DFT results

formula	symmetry	method	electronic DOS at the Fermi energy [per eV per atom]
Ga2Ru3Hf2	C2/m	r2SCAN	0.53
ZnRu2La2	C2/c	r2SCAN	0.37
InMg2Y8	C2/m	r2SCAN	0.84
Zn2PdBa	Cmcm	r2SCAN	0.45
RuCu2Zn5	I4/mmm	r2SCAN	0.31
RhTa4Si	P4/mcc	r2SCAN	1.01
In4AuPd15	P4/mmm	r2SCAN	0.69
Zn2Pt9Nb	P4/mmm	r2SCAN	0.66